Computed values

According to DFT-HSE06, tetragonal Cd2AuGaS4 (#121) has a theoretical band gap of 1.43 eV.
At the DFT-r2SCAN level, tetragonal V4CrGa3 (#123) shows a formation energy per atom of -0.14 eV/atom.
At the r2SCAN+rVV10 level, orthorhombic Ta3Si (#62) (non-spin-polarized) shows a crystallographic density Dx of 14.25 g/cm3, a crystal binding energy relative to isolated atoms of 7.95 eV/atom and a Fermi-level density of states of 0.347 per eV per atom. In experiments on Ta3Si (PTi3 type, P42/n), the density is 14.11 g/cm³.
At the DFT-r2SCAN level, the tetragonal LiBe4H5(BH4)4 (201) surface (#81) (remark: perhaps lowered by a distortion) shows a specific surface energy of 0.09 J/m^2.
At the DFT-r2SCAN level, the (110) surface plane of hawleyite (cadmium sulfide) shows a specific surface energy of 0.46 J/m^2.
At the DFT-r2SCAN level, orthorhombic DyFe6Ga6 (#71) shows an atomic volume of 14.2 A^3/atom.
According to DFT-r2SCAN, AgSbS2 (Fd-3m) has a modulus of rigidity of 21 GPa and a tensile modulus of 57 GPa.
At the r2SCAN+U level, rhombohedral NiHf(BO3)2 (#148) shows a compression modulus of 174 GPa.
At the DFT-r2SCAN level, orthorhombic SrGePN3 (#36) shows a crystallographic density Dx of 4.28 g/cm3, an energy above the convex hull of competing phases of 89 meV atom⁻¹, a crystal binding energy relative to isolated atoms of 4.69 eV/atom and a Fermi-level density of states of 0.02 per eV per atom.
At the r2SCAN+rVV10 level, orthorhombic AgInO(AsO4) (#19) shows a maximum on-site magnetic moment of 0.40 Bohr magnetons, a magnetisation μ0M of 0.00 T and an energy gain of the FM state over the most stable alternative spin configuration of -15 meV per magnetic atom.
According to DFT-r2SCAN, cubic Zn2InO4 (#227) has a maximum on-site magnetic moment of 0.21 Bohr magnetons, a magnetisation μ0M of 0.14 T, a Fermi-level spin polarization magnitude of 100 % and an energy gain of the FM state over the most stable alternative spin configuration of 20 meV per magnetic atom.
According to DFT-r2SCAN, monoclinic CaMnHf2Se6 (#12) has a maximum on-site magnetic moment of 4.39 Bohr magnetons, a magnetisation μ0M of 0.00 T and an energy gain of the FM state over the most stable alternative spin configuration of -1 meV per magnetic atom.
According to DFT-r2SCAN, MgBe2O3 (P61) has a formation energy per atom of -2.88 eV/atom.
At the PBEsol+DMFT at 600 K with a fixed double counting, paramagnetic level, orthorhombic FePd2 (#62) (double counting: fixed, bands: pbesol, kelvin: 600) shows a theoretical paramagnetic-phase band gap from dynamical mean-field theory of 0.0 eV, a max. long-lived local moment mz (DMFT, PM phase) of 2.99 Bohr magnetons and a largest DMFT instantaneous on-site magnetic moment (z component) of 3.11 Bohr magnetons.
At the DFT-HSE06 level, tetragonal BaFe2O3 (#141) shows a theoretical band gap of 1.93 eV.
According to DFT-r2SCAN, orthorhombic ScSi3 (#51) has a crystallographic density Dx of 2.81 g/cm3, an energy above the convex hull of competing phases of 24 meV atom⁻¹, a crystal binding energy relative to isolated atoms of 4.92 eV/atom and a Fermi-level density of states of 0.27 per eV per atom.